{"formula": "wurtzite AlN(0001) film sandwiched between two Ag(111) electrodes under short-circuit boundary conditions", "case": "t_FE = 8 cation layers, Ag (FCC) strained to match the FE, single domain, abrupt metal/FE interfaces", "xc": "RPBE on r²SCAN+rVV10 geometries", "remark": "not checked against measurements; the electrode is strained by up to 5.3%; an electrode reconstructed", "electric field in the film perpendicular to the interfaces (positive in the polarisation direction) [MV/cm]": -6.9}
{"formula": "a shorted capacitor of wurtzite GaN (0001) between Al(111) electrodes", "case": "8 cation planes thick, fcc Al strained to fit the film, single domain", "xc": "LDA on r²SCAN+rVV10 geometries", "remark": "not checked against measurements; an electrode reconstructed; an interface reacted; sensitive to the k-mesh", "electric field in the film perpendicular to the interfaces (positive in the polarisation direction) [MV/cm]": 0.7}
{"formula": "ferroelectric orthorhombic (Pca2_1) ZrO2(111) sandwiched between short-circuited Ni(111) electrodes", "case": "thickness 6 cation planes, fcc-Ni strained in plane to the ferroelectric, atomically sharp interfaces, monodomain, polarization with respect to the cubic fluorite phase", "xc": "RPBE on r²SCAN+rVV10 geometries", "remark": "not checked against measurements", "electric field in the film perpendicular to the interfaces (positive in the polarisation direction) [MV/cm]": 0.5}
{"formula": "zero-bias junction of FE Hf0.5Zr0.5O2(001) (Pca2_1) with Ti-terminated TiN(111) on both sides", "case": "8 cation planes thick, ordered alloy, rock-salt TiN strained to fit the film, abrupt single-domain model, polarization counted from cubic fluorite, with 1 O removed for each outermost cation at its top interface, polarized toward the top interface", "xc": "PBEsol on r²SCAN+rVV10 geometries", "remark": "not checked against measurements; a band edge is near the Fermi level in r2SCAN+rVV10, so carriers may spill into the film", "electric field in the film perpendicular to the interfaces (positive in the polarisation direction) [MV/cm]": -2.9}